According to r²SCAN+rVV10, butanal adsorbed on amorphous SiO₂ surface with an OH density of 4.1 nm⁻² (1.45 nm² cell) (remark: one patch of a glass that a learned potential made; the slab has a lower form) has a Δμz of the cell on adsorption, with z along the outward normal and positive meaning positive end outward of -0.16 e Å, a vibrational zero-point term in the adsorption energy of 0.07 eV and an adsorption entropy ΔS_ads at 250 °C and 1 bar, harmonic approximation of -187 J/(mol K).

At the r²SCAN+rVV10 level, hexamethyldisilazane adsorbed on amorphous Si3N4 with 4.3 NH2 and 4.3 NH per nm² (1.16 nm² cell) (remark: one patch of a glass that a learned potential made; the slab has a lower form) shows a Δμz of the cell on adsorption, with z along the outward normal and positive meaning positive end outward of -0.09 e Å, a vibrational zero-point term in the adsorption energy of 0.04 eV and an adsorption entropy ΔS_ads at 250 °C and 1 bar, harmonic approximation of -194 J/(mol K).